HSE06 + SOC predicts that Si0.25Ge0.75/Si0.375Ge0.625 on Si0.25Ge0.75(001) has an electron barrier from the first layer into the second of -0.137 eV, a hole barrier from the first layer into the second of 0.0812 eV, a computed first layer's gap of 0.925 eV and a computed second layer's gap of 0.869 eV.

HSE06 + SOC gives GaAs0.375Sb0.625/In0.25Al0.75As on In0.35Ga0.65As(001) an electron barrier from the first layer into the second of 0.175 eV, a hole barrier from the first layer into the second of 1.01 eV, a computed first layer's gap of 0.693 eV and a computed second layer's gap of 1.88 eV.